crystal & symmetry & case & method & remark & result & expt. \\
\hline
Sn$_3$SiS$_4$Se$_4$ & P1, #1 & - & PBEsol+D3 & doubtful & hole effective mass (harmonic mean over directions) 0.787 m_e & - \\
NbHf$_5$C$_6$ & C2/m, #12 & (010) face, 9.8-Å-thick slab & DFT (PBE) & - & electronic DOS in a window of about ±0.2 eV centered on the Fermi energy 0.334 states/eV per atom & - \\
Nb$_3$Ta & Fm$\bar{3}$m, #225 & - & r2SCAN+rVV10 & doubtful: it includes the strain energy of another functional's geometry & enthalpy of mixing ΔH$_{mix}$ with respect to pure Im$\bar{3}$m tantalum and Im$\bar{3}$m niobium 0.633 meV atom⁻¹ & - \\
15R-ZnS & - & (11$\bar{2}$0) face, 3.8-Å-thick slab & DFT (PBEsol) & - & EA 3.16 eV & ZnS (phase not stated): electron affinity 3.9 eV (300 K) \\
WNb & Cmmm & - & DFT (PBE) & - & electronic DOS in a window of about ±0.2 eV centered on the Fermi energy 0.660 states/eV per atom; Fermi-surface average of v$_F$ 7.140 10⁵ m/s & - \\
Ga$_2$PtLi & Fm$\bar{3}$m, #225 & - & DFT (PBE) & - & electronic DOS in a window of about ±0.4 eV centered on the Fermi energy 0.229 states/eV per atom & - \\
Pd$_5$PtSi$_3$ & Cm, #8 & Si$_\text{Pd}^{0}$ (site 2 of 3), 27-atom supercell, referenced to the pure elements & PET-OMAD-S (machine-learned potential) & - & E$_f$ 2.28 eV & - \\
NiAs-type CrSb & P63/mmc & (11-20) surface, 7.9 Å film & DFT (PBEsol) & - & magnetic moment per atom 1.44 μB/atom & - \\
Rh$_3$Ag & Pm$\bar{3}$m, #221 & - & PET-OMat-S (machine-learned potential) & - & bulk modulus 192 GPa & - \\
CaSiGe & P3m1, #156 & - & DFT (PBEsol) & doubtful: it includes the strain energy of another functional's geometry & alloy formation enthalpy from the P$\bar{3}$m1 parent compounds CaGe$_2$ and CaSi$_2$ 15.08 meV atom⁻¹ & - \\
NbTi$_4$N$_5$ & C2/m, #12 & C$_\text{N}$ (next to 2 Nb and 4 Ti), substituted fraction x = 1/15 & DFT (PBEsol) & - & electronic DOS in a window of about ±0.4 eV centered on the Fermi energy 0.409 states/eV per atom & - \\
CdMgSTe & R3m, #160 & - & HSE06 hybrid DFT & - & theoretical energy gap 1.58 eV & - \\
WPt & P4/mmm & (110) surface, 11.6 Å film & optB88-vdW & - & surface energy γ 2.87 J m⁻² & - \\
SnZnP$_2$ & P$\bar{4}$m2, #115 & V$_\text{Sn}^{0}$, 32-atom supercell & DFT (PBE) & doubtful: the moment doesn't fit the electron count, so bands are partly filled on this k-mesh & net μ$_{spin}$ per cell 0.666 μ_B; highest spin magnetic moment among all atomic sites 0.065 μ_B & - \\
Cu$_3$Ni & C2/m, #12 & - & WC & - & electronic DOS in a window of about ±0.2 eV centered on the Fermi energy 0.517 states/eV per atom; Fermi-surface average of v$_F$ 5.063 10⁵ m/s & - \\
SiGe & Pmna, #53 & - & DFT (PBE) & - & volume per atom 22.1 Å^3/atom & - \\